Computed values

Crystal; Space group; Case; Method; Remark; Result; lab value
CaPd₃Si₂; Imm2; point defect Y(Ca) (site 2 of 2), 1 in 6; HSE12s; -; density of electronic states g(E) within roughly 0.4 eV on either side of the Fermi level 0.309 states/eV per atom; -
U₄B₃C₅; Pmm2; -; PBEsol; -; atomic volume 11.3 Å^3/atom; -
trigonal GeSb₄Te₇; -; point defect Co(Ge), 1 in 4; r²SCAN+rVV10; -; substitution energy 0.62 eV; -
Mg2Cd3S3Te2; R3m; -; SevenNet-l3i5 (machine-learned potential); -; "C44 13.83 GPa; VRH Poisson's ratio 0.340; polycrystalline longitudinal sound velocity 3.884 km s⁻¹; shear sound speed (polycrystalline) 1.911 km s⁻¹; θD^el 208.1 K"; -
Hf₅NbC₃; P31m; -; r2SCAN; -; atomic volume 16.0 Å^3/atom; -
In₂Al₅P₄As₃; R3m; point defect V(As)× (site 3 of 3), 42-atom cell; r²SCAN+rVV10; -; largest local magnetic moment (spin contribution) 0.118 Bohr magnetons; -
Ti₃TaC; C2/m; point defect B(C), 1 in 6; SOGGA11; doubtful: it includes the strain energy of another functional's geometry; substitution energy 1.51 eV; -
gersdorffite (NiAsS); P2₁3; -; PBEsol; -; density of electronic states g(E) within roughly 0.4 eV on either side of the Fermi level 0.494 states/eV per atom; -
zinc-blende ZnO; -; point defect Pt(Zn), 1 in 16; mTASK; -; largest local magnetic moment (spin contribution) 1.283 Bohr magnetons; -
Ru4Co5Ir3; C2; -; TM; doubtful: it includes the strain energy of another functional's geometry; E_mix (ref. RuCo₂ and RuIr₂, both Immm) -6.224 meV per atom; -
MgLaIrGe₂ (100) surface; I4̄m2; 10.4 Å film; PBEsol; -; E_vac − EF 3.70 eV; -
HfNbPtS₆; P3m1; point defect Liᵢ×, 36-atom cell; r²SCAN+D3(BJ); -; density of electronic states g(E) within roughly 0.4 eV on either side of the Fermi level 0.271 states/eV per atom; -
La₃Rh₂CuIn₃ (101̄0) surface; P6̄2m; 6.5 Å film; HSE06; -; density of electronic states g(E) within roughly 0.2 eV on either side of the Fermi level 0.508 states/eV per atom; -
Zr₂ZnSi; Amm2; point defect V(Zr)× (next to 3 Si and 4 Zn), 28-atom cell; HSE06; -; density of electronic states g(E) within roughly 0.4 eV on either side of the Fermi level 0.501 states/eV per atom; -
NiZn2O4; Imma; neutral Zn vacancy (6-fold site), 28-atom cell; r²SCAN-L; -; density of electronic states g(E) within roughly 0.4 eV on either side of the Fermi level 0.434 states/eV per atom; -
TiPdSi; Pnma; point defect Mo(Ti), 12.5% Mo; SG4; -; calculated E_LUMO − E_HOMO 0.000 eV; -
BaCaRh₂Ge₂; P4mm; -; r2SCAN; -; "unit-cell edge length a 4.163 Å; cell parameter along the c axis 8.515 Å"; -
CdZnSSe (100) surface; Pmn2₁; 14.2 Å film; HSE06; -; electron affinity 3.85 eV; -
Ca6GaAl; -; (100) film, about 13 Å thick ({110} on the underlying tetragonal axes), with Zn for the outermost Al; PBEsol; -; E_vac − EF 2.91 eV; -
MgCuO₂; Cmme; point defect Au(Cu), 1 in 8; vdW-DF-cx; doubtful: it includes the strain energy of another functional's geometry; substitution energy 2.26 eV; -
Pd; Fm-3m; (111) surface, 8.9 Å film; MACE-MPA-0 (machine-learned potential); -; surface formation energy 1.35 J m-2; Pd (fcc, Fm-3m): mean surface energy = 2.1 J/m²
CaAg₂Se₂; P3̄m1; -; LDA; -; reciprocal of the direction-averaged inverse hole effective mass 0.156 m0; -
VSnS₃Se; Ima2; point defect Cl(Se), 16.7% Cl; r²SCAN+rVV10; -; "density of electronic states g(E) within roughly 0.4 eV on either side of the Fermi level 0.392 states/eV per atom; spin polarization P close to the Fermi level 75.11 %; total spin moment ms of the cell 7.029 Bohr magnetons; largest local magnetic moment (spin contribution) 1.427 Bohr magnetons"; -
BeCd₂Zn₅Te₈; R3m; point defect V(Zn)× (site 3 of 5), 48-atom cell; r2SCAN; -; "calculated largest gap near EF 1.289 eV; calculated E_LUMO − E_HOMO 0.000 eV"; -